We ran G0W0@r2SCAN, before the exciton on orthorhombic strontium orthoplumbate (Pbam) and found that its calculated band gap by G0W0, before the exciton is 3.11 eV.
When the (013) surface plane of triclinic YNb2O5N (P1) is calculated with r2SCAN meta-GGA, the surface energy is 1.33 J/m2.
When YAg7Al5 (Imm2) is calculated with r2SCAN meta-GGA, the formation energy is -0.21 eV/atom.
When the (211) surface plane of cubic HfRhCu2 (F-43m) is calculated with r2SCAN+rVV10, the surface energy is 1.99 J/m2.
When the (11-21) surface of ScMnSi (P-62m) is calculated with r2SCAN meta-GGA (remark: on the MnSi side of (11−21), next to Mn and Sc), the barrier to splitting adsorbed CH4 in r2SCAN is 0.95 eV, the barrier to splitting gaseous CH4 in r2SCAN is 0.696 eV, the energy of CH4's fragments side by side in r2SCAN is -1.53 eV and the transition-state energy for splitting CH4 in r2SCAN is 0.70 eV.
We ran r2SCAN meta-GGA on the (310) surface of Tm4HfN5 (I4/m) and found that its work function is 1.86 eV.
When orthorhombic Er3InS6 (Pnnm) is calculated with r2SCAN meta-GGA (remark: 4f levels left out), the calculated band gap is 1.36 eV.
We ran r2SCAN meta-GGA on orthorhombic K2ZnSiO4 (Pca2_1) and found that its density is 3.41 g/cm³, its energy above competing phases is -29 meV/atom and its cohesive energy is 4.74 eV/atom.